formula	symmetry	system	functional	remark	defect formation energy [eV]
Mg-Ag-In compound Mg$_{14}$AgIn	No. 123	neutral V$_\text{Mg}$ (site 4 of 5), vs. pure elements, 32 atoms/cell	r²SCAN-L	doubtful: it includes the strain energy of another functional's geometry	1.0
Pt-Ag compound Pt$_7$Ag	No. 225	neutral H$_\text{i}$, Pt-rich limit, 32-atom supercell	GGA-PBEsol	-	0.3
Zr-Ga-Al compound ZrGaAl$_2$	No. 123	neutral V$_\text{Zr}$, vs. pure elements, 32 atoms/cell	GGA-PBEsol	doubtful	1.6
PuPt2	Fd-3m	neutral Pu vacancy, 24-atom cell, Pt-rich	GGA-PBEsol	-	0.2
BaCu	R-3m	neutral O interstitial, 28-atom cell, Ba-rich	optPBE-vdW	doubtful: it includes the strain energy of another functional's geometry	-4.9
CsLuTe2	R-3m	neutral Cs vacancy, 28-atom cell, from the pure elements	r²SCAN+D4	doubtful	2.6
Ni2Au3CuSn6	P-3m1	neutral Cu-on-Au antisite (next to 1 Cu, 1 Ni and 6 Sn), 36-atom cell, from the pure elements	PET-OMat-S (machine-learned potential)	-	0.5
BaCaGa	P4/nmm	neutral Ca-on-Ba antisite, 24-atom cell, from the pure elements	LDA	doubtful: it includes the strain energy of another functional's geometry	0.5
Sc-Cu-In compound ScCuIn	No. 157	neutral V$_\text{Cu}$ (next to 6 In and 3 Sc), vs. pure elements, 27 atoms/cell	GGA-PBEsol	-	0.4
BaZrP2	R-3m	neutral Li interstitial, 28-atom cell, from the pure elements	GGA-PBEsol	-	-0.2
TiCuAl6	P4/mmm	neutral Ti-on-Cu antisite, 32-atom cell, from the pure elements	PET-OMat-S (machine-learned potential)	-	-1.5
Sn$_3$PtS$_4$Se$_4$	No. 6	neutral V$_\text{S}$ (site 1 of 4), vs. pure elements, 24 atoms/cell	rVV10	-	1.2
ZnInGeN$_3$	No. 4	neutral V$_\text{Zn}$, vs. pure elements, 36 atoms/cell	GGA-PBEsol	-	5.0
Na$_2$MnSiO$_4$ (sodium manganese silicate)	No. 7	neutral V$_\text{O}$ (site 2 of 4), vs. pure elements, 32 atoms/cell	r²SCAN+rVV10	doubtful: it includes the strain energy of another functional's geometry	5.8
In$_2$Al$_2$AsSb$_3$	No. 8	neutral As$_\text{Al}$ (site 2 of 4), vs. pure elements, 48 atoms/cell	SCAN+rVV10	doubtful: it includes the strain energy of another functional's geometry	1.6
VCr$_2$AlB$_4$ (vanadium chromium aluminum boride)	No. 47	neutral N$_\text{i}$, vs. pure elements, 32 atoms/cell	optPBE-vdW	doubtful: it includes the strain energy of another functional's geometry	0.4
Mg3Y2Si3N8	Pm	neutral H interstitial, 32-atom cell, from the pure elements	MS-B86bl	doubtful: it includes the strain energy of another functional's geometry	0.9
Ca$_3$LaY$_3$Te$_8$ (calcium lanthanum yttrium telluride)	No. 166	neutral Te$_\text{Ca}$, vs. pure elements, 30 atoms/cell	HSE06	doubtful: it includes the strain energy of another functional's geometry	2.6
Mg$_3$Y$_3$PtCuZn	No. 143	neutral Mg$_\text{i}$, vs. pure elements, 27 atoms/cell	r²SCAN	-	2.2
Ni$_2$Ge (dinickel germanide)	No. 189	neutral V$_\text{Ni}$ (12-fold site), Ge-rich limit, 27-atom supercell	r²SCAN+rVV10+SOC	-	0.2
Hf$_5$Te$_8$ (hafnium telluride)	No. 12	neutral B$_\text{i}$, Hf-rich limit, 26-atom supercell	OFR2	doubtful: it includes the strain energy of another functional's geometry	2.0
Ga$_3$PAs$_2$	No. 21	neutral V$_\text{P}$, vs. pure elements, 24 atoms/cell	LDA	doubtful: it includes the strain energy of another functional's geometry	3.3
Mg$_2$ScSbO$_6$	No. 146	neutral Sc$_\text{i}$, vs. pure elements, 40 atoms/cell	HSE06	doubtful: it includes the strain energy of another functional's geometry	1.4
Ti$_4$SnTe$_8$ (titanium tin telluride)	No. 119	neutral V$_\text{Te}$ (3-fold site), vs. pure elements, 26 atoms/cell	HSE06	doubtful: it includes the strain energy of another functional's geometry	2.8
AgTlS	Pnma	neutral Cu interstitial, 24-atom cell, from the pure elements	HSE06	doubtful: it includes the strain energy of another functional's geometry	1.1
CdHgZnS3	Pmm2	neutral Zn-on-S antisite (next to 1 Cd, 2 Hg and 1 Zn), 24-atom cell, from the pure elements	HSE06	doubtful: it includes the strain energy of another functional's geometry	3.7
Sc-Cu-Sn compound ScCu$_5$Sn$_2$	No. 123	neutral V$_\text{Cu}$ (13-fold site), vs. pure elements, 32 atoms/cell	GGA-PBEsol	-	-0.1
IrAlO$_4$ (iridium aluminum oxide)	No. 109	neutral N$_\text{i}$, vs. pure elements, 48 atoms/cell	HSE06	doubtful: it includes the strain energy of another functional's geometry	5.1
Al8NP7	P-4m2	neutral N vacancy, 64-atom cell, from the pure elements	WC	doubtful: it includes the strain energy of another functional's geometry	4.8
La-Cu-Zn-Ga compound LaCuZnGa$_2$	No. 119	neutral V$_\text{Cu}$, vs. pure elements, 25 atoms/cell	r²SCAN+SOC	doubtful: it includes the strain energy of another functional's geometry	1.0
Cs$_2$SiH$_6$	No. 225	neutral V$_\text{Si}$, vs. pure elements, 36 atoms/cell	GGA-PBEsol	-	2.1
Mn-Fe-Pt-Ni compound MnFePt$_2$Ni$_4$	No. 25	neutral V$_\text{Mn}$, vs. pure elements, 32 atoms/cell	SevenNet-l3i5 (machine-learned potential)	-	1.6